First-principles data

Calculations on Pd8In2Sb (C2/m) with r2SCAN yield a ΔHf of -0.45 eV/atom.
Calculations on ZrTaTe4 (zirconium tantalum telluride) (P-3m1) with r2SCAN+rVV10 yield a Zr 4d partial density of states at the Fermi level per eV per Zr atom of 0.69, a Ta 5d partial density of states at the Fermi level per eV per Ta atom of 1.76, a Te 5s partial density of states at the Fermi level per eV per Te atom of 0.014 and a Te 5p partial density of states at the Fermi level per eV per Te atom of 0.20.
With r2SCAN, we obtain for Ba2ZnOsO6 (Fm-3m) a magnetic moment on the osmium atom of 0.89 μB and a magnetic moment on the oxygen atom of 0.08 μB.
With r2SCAN+SOC, we obtain for Zr3I2Br4 (P3m1) a spin splitting of the valence band of 100 meV and a conduction band spin-splitting energy of 10 meV.
Calculations on Ca2BiInO6 (calcium bismuth indium oxide) (R-3) with r2SCAN yield an average net Bader charge per Ca atom of 1.61 e, an average net Bader charge per Bi atom of 2.61 e, an average net Bader charge per In atom of 1.99 e and an average net Bader charge per O atom of -1.30 e.
Calculations on Tl2AgCaBr5 (Cmc21) with r2SCAN+rVV10 yield a number of electrons in occupied 6s states per Tl atom of 2.0, a normalized first moment of the occupied Tl 6s projected density of states about the VBM of -3.68 eV, a number of electrons in occupied 6p states per Tl atom of 0.8, a number of electrons in occupied 4d states per Ag atom of 9.9, a normalized first moment of the occupied Ag 4d projected density of states about the VBM of -2.13 eV and a number of electrons in occupied 4p states per Br atom of 5.5.
Calculations on BaAg6Ge2 (barium silver germanide) (P4/mmm) with r2SCAN yield a mean Ba Bader volume of 25.7 Å³, a mean Ag Bader volume of 19.2 Å³ and a mean Ge Bader volume of 22.1 Å³.
Calculations on Y6P2SeS3 (C2/m) with r2SCAN yield a (ρλ)_max (worst transport axis) of 26.3 ×10⁻¹⁶ Ω m².
With r2SCAN+U+rVV10, we obtain for Fr2MnI6 (francium manganese iodide) (Fm-3m) a L* (CIELAB colour) of 39, a redness (a*) of -11, a colour coordinate b* of 2 and a chroma (C*ab) of 12.
Calculations on Pd5Sb2 (palladium antimonide) (P6_3cm) with r2SCAN yield a (ρλ)_max (worst transport axis) of 41.3 ×10⁻¹⁶ Ω m².
With r2SCAN, we obtain for argyrodite-type TiAg8S6 a stiffness coefficient c44 of 12.4 GPa, a stiffness coefficient c55 of 11.2 GPa and a stiffness coefficient c66 of 8.2 GPa.
Calculations on LuSeCl (Pmmn) with r2SCAN+rVV10 shifted to the HSE06 gap yield a direct absorption edge (α = 1 μm⁻¹) of 4.04 eV, a theoretical excess of the optical onset over the energy gap of 0.97 eV, a direct absorption edge (α = 10 μm⁻¹) of 4.13 eV, an α at 589 nm (direct transitions only) of 0.00 per μm and an ideal PCE at 0.5 μm absorber thickness (direct transitions only) of 0.1 %.
With r2SCAN+U shifted to the HSE06 gap, we obtain for W2P3O12 (P2_1/c) a theoretical excess of the optical onset over the energy gap of 0.06 eV, a direct absorption edge (α = 10 μm⁻¹) of 3.91 eV, an α at 589 nm (direct transitions only) of 2.0 per μm and an ideal PCE at 0.5 μm absorber thickness (direct transitions only) of 24.5 %.
Calculations on the 99Ru Mössbauer parameters of intermetallic RuRh3Al4 (Pmmm) with r2SCAN yield a δ(Ru) relative to metallic Ru of -0.45 mm/s, an eQV_zz(Ru) of -0.48 mm/s, a Vzz(Ru) of -6.20 ×10²¹ V/m² and an electric field gradient asymmetry η at the ruthenium nucleus of 0.08.
With r2SCAN+rVV10, we obtain for MnFeSb6 (manganese iron antimonide) (C2/m) an average net Bader charge per Mn atom of 0.55 e, an average net Bader charge per Fe atom of -0.08 e and an average net Bader charge per Sb atom of -0.08 e.
Calculations on Sr4Hf3O10 (strontium hafnium oxide) (Cmce) with r2SCAN+SOC yield a spin splitting of the valence band of 0.00 meV, a linear spin-splitting coefficient for holes of 0.00 eV Å, a conduction band spin-splitting energy of 0.00 meV and a coefficient α of the linear-in-k spin splitting in the conduction band of 0.00 eV Å.